r2SCAN gives Sr<sub>2</sub>CaP<sub>2</sub> [Cmc2<sub>1</sub>, No. 36] a mode-averaged longitudinal polar-optical phonon energy of 31 meV. PBEsol gives MgPd<sub>2</sub>Sn<sub>2</sub> [P-4m2, No. 115] (wavelength: 633, thickness: 10) a minimum ħω_p over polarizations of 5.77 eV, a R(633 nm) of 83 %, a Q<sub>LSP</sub> (−ε′/ε″) at 633 nm of 2.30, a perceptual lightness L* of 92, a red–green coordinate a* of -7 and a CIE 1976 colour parameter b* of 21. r2SCAN gives NbSbS<sub>2</sub> [P6<sub>3</sub>/mmc, No. 194] a width of the hyperbolic energy window of 0.78 eV, a chroma √(a*² + b*²) of 4, a perceptual lightness L* of 75, a red–green coordinate a* of 3, a CIE 1976 colour parameter b* of 2 and a minimum ħω_p over polarizations of 1.10 eV. a learned potential, on a structure that the potential relaxed and DFT didn't gives ZnPtTeO6 [P312] a MLIP-relaxed volume (no DFT relaxation) of 11.10 Å3/atom, an energy of formation ΔE<sub>f</sub> from a machine-learned interatomic potential at the geometry optimized with that potential rather than DFT of -1.119 eV atom⁻¹ and a ML-potential decomposition energy (negative if stable, structure relaxed by the potential and not by DFT) of -12 meV atom⁻¹. r2SCAN predicts that Pd5AgSe [P4/mmm] has a mean atomic volume of 16.2 Å3/atom. r2SCAN gives ZrTaNi<sub>6</sub> [P-6m2, No. 187] a phonon-limited resistivity at room temperature along the most conductive direction (r2SCAN) of 16.64 μΩ-cm, a resistivity anisotropy ρ<sub>max</sub>/ρ<sub>min</sub> (r2SCAN) of 1.91, an electrical resistivity due to phonon scattering at 77 K, calculated with Ziman's formula and the r2SCAN functional of 3.28 μΩ-cm, a r2SCAN relative temperature coefficient of the electron-phonon resistivity, d(ln ρ)/dT, at room temperature of 0.371 % per K, a Drude transport lifetime τ<sub>tr</sub> at room temperature of 20.7 fs and a plasma energy ħω_p (r2SCAN) of 3.11 eV. r2SCAN+rVV10 gives Al<sub>2</sub>Ge<sub>2</sub>Te<sub>5</sub> [P-3m1, No. 164] an effective hole mass m<sub>h</sub>* along the direction of largest mass of 10.82 m0, an energy separation between the highest and second-highest valence bands at the VBM k-point of 0.93 eV, a minimum CB to CB+1 separation ΔE<sub>min</sub> around the CBM of 0.38 eV, a minimum energy spacing between the highest and second-highest valence bands near the band edge of 0.48 eV and an avg. intralayer hole eff. mass of 0.47 m0. r2SCAN+rVV10 gives BaZnO<sub>2</sub> [P3<sub>2</sub>21, No. 154] a mass density of 5.88 g cm⁻³, a ΔE vs. competing phases of 7 meV atom⁻¹ and an atomization energy per atom of 4.71 eV atom⁻¹.